Simulation summary

rutile SnO2, vacancy-Ta pair (V_Sn–Ta_Sn), in its lowest form at each charge by r²SCAN (remark: not checked against measurements) -> V_rel (q = -3, EF = VBM) 7.3 Å³, relaxation volume in charge state -3 with the Fermi level at the conduction band minimum -18.4 Å³, sensitivity of the defect formation energy to biaxial tensile strain in the (001) plane, charge state -3, electron chemical potential at the VBM -174 meV/%, strain derivative of the defect formation energy under uniaxial tension along [100], charge state -3, Fermi level at the VBM -35 meV/%
monoclinic HfO2 (space group #14), S-In pair (S_O–In_Hf), in its lowest form at each charge by r²SCAN (remark: not checked against measurements) -> V_rel (q = +1, EF = VBM) 9.6 Å³, relaxation volume in charge state +1 with the Fermi level at the conduction band minimum 10.4 Å³, sensitivity of the defect formation energy to biaxial tensile strain in the (001) plane, charge state +1, electron chemical potential at the VBM -227 meV/%, strain derivative of the defect formation energy under uniaxial tension along [100], charge state +1, Fermi level at the VBM -57 meV/%
alpha-Al2O3 (space group R-3c), Hf on Al's site next to Y on Al's site, in its lowest form at each charge by DD-r2SCAN (remark: not checked against measurements) -> V_rel (q = -1, EF = VBM) 28.4 Å³, relaxation volume in charge state -1 with the Fermi level at the conduction band minimum 20.4 Å³, sensitivity of the defect formation energy to biaxial tensile strain in the (001) plane, charge state -1, electron chemical potential at the VBM -856 meV/%, rate of change of the formation energy with uniaxial-stress tensile strain along [100], q = -1, Fermi energy at the valence band edge, lowest value over orientations -346 meV/%, max ∂E_form/∂ε for [100] uniaxial stress, tension positive, maximum taken over orientations, charge state q = -1, εF = VBM -267 meV/%
Ge, F-In pair (F_i–In_Ge), in its lowest form at each charge by r²SCAN -> relaxation volume in charge state 0 25.9 Å³, min. slope of formation energy vs. (001) biaxial tensile strain across orientational variants of the defect, charge 0 -153 meV/%, max. slope of formation energy vs. (001) biaxial tensile strain across orientational variants of the defect, charge 0 -147 meV/%, dE_f/dε for uniaxial stress ∥ [110] (ε > 0 in tension, q = 0, min. over orientations) -99 meV/%, strain derivative of the defect formation energy for uniaxial stress along [110] (tensile strain positive), charge state 0, maximum over defect orientations -51 meV/%